According to LAK on r2SCAN geometries, an O atom (bonded to 1 In, 1 Ga and 1 Zn; 3.02 Å from the defect) at an O vacancy (charge +2; the missing O was bonded to 1 In and 2 Ga; nearest metals In at 2.5 Å, Ga at 2.6 Å, Ga at 2.8 Å, Zn at 3.3 Å and Zn at 3.3 Å) in low-density a-InGaZnO$_4$ (ρ = 4.75 g/cm³) (remark: such values missed their lab check; a learned potential made the glass) has a quadrupole coupling C_Q of ¹⁷O of 4.60 MHz.